Computed values

TiNb3Al12 (space group Im-3m) by MACE-MPA-0 (machine-learned potential) → isotropic aggregate V$_S$ 3.262 km/s, Θ$_D$ (elastic) 434.2 K